Simulation summary

formula  space group  lab value  functional  result
Al₆PSb₂As₃  Pm  -  PET-OMat-S (machine-learned potential)  modulus of rigidity (Hill average) 34.69 GPa; Young's modulus E in the Hill approximation 87.61 GPa; ω_max(Γ) of the simulation cell 388.5 cm^-1; Al₆PAs₅–Al₆PSb₅ mixing energy (Pm endmembers as reference) 26.28 meV per atom; ν_VRH 0.263; Vickers hardness (empirical model) 5.239 GPa
MgZn₄S₅  R3m  -  LDA  modulus of rigidity (Hill average) 30.94 GPa; Young's modulus E in the Hill approximation 82.26 GPa; single-crystal elastic constant C11 131.5 GPa; single-crystal elastic constant C12 58.50 GPa
TiGe2SiO8  Pmmn  -  MACE-MPA-0 (machine-learned potential)  modulus of rigidity (Hill average) 139.0 GPa; Young's modulus E in the Hill approximation 344.2 GPa; ω_max(Γ) of the simulation cell 833.7 cm^-1; ν_VRH 0.238; aggregate compressional wave velocity V_P 8.910 km s⁻¹; polycrystalline shear wave velocity 5.225 km s⁻¹
scheelite-type barium tungstate  -  -  PBEsol  modulus of rigidity (Hill average) 25.36 GPa; Young's modulus E in the Hill approximation 67.07 GPa; single-crystal elastic constant C11 98.09 GPa; single-crystal elastic constant C12 58.35 GPa; single-crystal elastic constant C13 43.93 GPa; single-crystal elastic constant C33 83.37 GPa
In₂Ga₂As₃N  Fmm2  -  SevenNet-0 (machine-learned potential)  modulus of rigidity (Hill average) 16.92 GPa; Young's modulus E in the Hill approximation 45.35 GPa; ω_max(Γ) of the simulation cell 343.3 cm^-1; InGaN₂–InGaAs₂ mixing energy (P-4m2 endmembers as reference) 149.5 meV per atom
Rb₃Ag₂AuC₆N₆  P-1  -  PET-OMat-S (machine-learned potential)  modulus of rigidity (Hill average) 3.64 GPa; Young's modulus E in the Hill approximation 9.77 GPa; ω_max(Γ) of the simulation cell 2181 cm^-1; RbAuC₂N₂–RbAgC₂N₂ mixing energy (R-3 endmembers as reference) -1.485 meV per atom
In2PSb  R3m  -  PBEsol  modulus of rigidity (Hill average) 23.77 GPa; Young's modulus E in the Hill approximation 61.79 GPa; single-crystal elastic constant C11 86.10 GPa; single-crystal elastic constant C12 35.52 GPa; single-crystal elastic constant C13 30.22 GPa; single-crystal elastic constant C33 98.50 GPa
SnPb₃CGe₃  Amm2  -  MACE-MPA-0 (machine-learned potential)  modulus of rigidity (Hill average) 17.10 GPa; Young's modulus E in the Hill approximation 46.05 GPa; ω_max(Γ) of the simulation cell 381.8 cm^-1; ν_VRH 0.347; aggregate compressional wave velocity V_P 3.162 km s⁻¹; polycrystalline shear wave velocity 1.531 km s⁻¹
cuprite-type silver(I) oxide  -  -  MACE-MPA-0 (machine-learned potential)  modulus of rigidity (Hill average) 3.51 GPa; Young's modulus E in the Hill approximation 10.33 GPa; single-crystal elastic constant C11 65.05 GPa; single-crystal elastic constant C12 58.57 GPa; single-crystal elastic constant C44 3.70 GPa; ν_VRH 0.472
Al₄AsP₃  P-43m  -  MACE-MPA-0 (machine-learned potential)  modulus of rigidity (Hill average) 43.10 GPa; Young's modulus E in the Hill approximation 112.3 GPa; ω_max(Γ) of the simulation cell 402.1 cm^-1; AlAs–AlP mixing energy (F-43m endmembers as reference) 4.234 meV per atom; ν_VRH 0.302; Vickers hardness (empirical model) 6.509 GPa
TaMo₃  Fm-3m  -  PET-MAD-S 1.6 (machine-learned potential)  modulus of rigidity (Hill average) 88.21 GPa; Young's modulus E in the Hill approximation 227.4 GPa; ΔH_mix from the Im-3m end members Mo and Ta -114.4 meV per atom; ν_VRH 0.289; aggregate compressional wave velocity V_P 4.970 km s⁻¹; polycrystalline shear wave velocity 2.708 km s⁻¹
ZrWN₂  P-6  -  MACE-MPA-0 (machine-learned potential)  modulus of rigidity (Hill average) 56.14 GPa; Young's modulus E in the Hill approximation 156.7 GPa; single-crystal elastic constant C11 299.8 GPa; single-crystal elastic constant C12 253.9 GPa; single-crystal elastic constant C13 172.7 GPa; single-crystal elastic constant C33 452.3 GPa
CuAg₃O₂  R-3m  -  PBE  modulus of rigidity (Hill average) 2.95 GPa; Young's modulus E in the Hill approximation 8.73 GPa; ω_max(Γ) of the simulation cell 617.2 cm^-1; Cu₂O–Ag₂O mixing energy (Pn-3m endmembers as reference) -17.71 meV per atom; ν_VRH 0.480
C  Fd-3m  shear modulus = 535 GPa (diamond), Young's modulus = 1141 GPa (diamond, natural diamond), C11 = 1079 GPa (diamond, single crystal, 298 K), C12 = 124 GPa (diamond, single crystal, 298 K, adiabatic), C44 = 577.4 GPa (cubic, 298 K), Poisson's ratio = 0.07 (diamond, 298 K)  r2SCAN  modulus of rigidity (Hill average) 547.5 GPa; Young's modulus E in the Hill approximation 1169 GPa; single-crystal elastic constant C11 1108 GPa; single-crystal elastic constant C12 121.7 GPa; single-crystal elastic constant C44 586.9 GPa; ν_VRH 0.068
CdMnSe2  R3m  -  MACE-MPA-0+D3(BJ) (machine-learned potential)  modulus of rigidity (Hill average) 10.58 GPa; Young's modulus E in the Hill approximation 29.39 GPa; single-crystal elastic constant C11 66.77 GPa; single-crystal elastic constant C12 40.53 GPa; single-crystal elastic constant C13 31.23 GPa; single-crystal elastic constant C33 59.80 GPa
CdPdO₂  Pmna  -  MACE-MPA-0 (machine-learned potential)  modulus of rigidity (Hill average) 30.44 GPa; Young's modulus E in the Hill approximation 84.32 GPa; ν_VRH 0.385; aggregate compressional wave velocity V_P 4.770 km s⁻¹; polycrystalline shear wave velocity 2.062 km s⁻¹; Debye temperature derived from elastic moduli 284.1 K
RuCuAl₄  I422  -  MACE-MPA-0 (machine-learned potential)  modulus of rigidity (Hill average) 50.02 GPa; Young's modulus E in the Hill approximation 129.8 GPa; single-crystal elastic constant C11 157.5 GPa; single-crystal elastic constant C12 125.7 GPa; single-crystal elastic constant C13 51.08 GPa; single-crystal elastic constant C33 191.9 GPa
InAlS₃  R32  -  MACE-MPA-0 (machine-learned potential)  modulus of rigidity (Hill average) 29.83 GPa; Young's modulus E in the Hill approximation 79.89 GPa; single-crystal elastic constant C11 129.9 GPa; single-crystal elastic constant C12 70.62 GPa; single-crystal elastic constant C13 52.63 GPa; single-crystal elastic constant C33 133.9 GPa
CoRh2Ir  Pmm2  -  PET-OMat-S (machine-learned potential)  modulus of rigidity (Hill average) 112.4 GPa; Young's modulus E in the Hill approximation 288.3 GPa; ω_max(Γ) of the simulation cell 234.3 cm^-1; Co₃Ir–Rh₃Ir mixing energy (Pmm2 endmembers as reference) 1.135 meV per atom
Ba₃Sr  Fm-3m  -  PET-OMAD-S (machine-learned potential)  modulus of rigidity (Hill average) 5.30 GPa; Young's modulus E in the Hill approximation 13.29 GPa; ΔH_mix from the Im-3m end members Sr and Ba 1.030 meV per atom; ν_VRH 0.254
La4Al3FeO12  Im-3m  -  PET-OMat-S (machine-learned potential)  modulus of rigidity (Hill average) 117.0 GPa; Young's modulus E in the Hill approximation 288.1 GPa; ω_max(Γ) of the simulation cell 726.0 cm^-1; LaAlO₃–LaFeO₃ mixing energy (Pm-3m endmembers as reference) -8.928 meV per atom; ν_VRH 0.231; aggregate compressional wave velocity V_P 7.127 km s⁻¹
Y2SiGeO7  Cm  -  MACE-MPA-0+D3(BJ) (machine-learned potential)  modulus of rigidity (Hill average) 49.51 GPa; Young's modulus E in the Hill approximation 131.6 GPa; ω_max(Γ) of the simulation cell 968.6 cm^-1; ν_VRH 0.329; aggregate compressional wave velocity V_P 6.725 km s⁻¹; polycrystalline shear wave velocity 3.396 km s⁻¹
Ba₂OI₂  Ibam  -  SevenNet-l3i5+D3(BJ) (machine-learned potential)  modulus of rigidity (Hill average) 7.46 GPa; Young's modulus E in the Hill approximation 20.33 GPa; ν_VRH 0.363
Zn5HgS4Se2  Cm  -  Stillinger-Weber (force field)  modulus of rigidity (Hill average) 29.75 GPa; Young's modulus E in the Hill approximation 79.23 GPa; ω_max(Γ) of the simulation cell 444.9 cm^-1; Hg₃S₂Se–Zn₃S₂Se mixing energy (Cm endmembers as reference) 3.366 meV per atom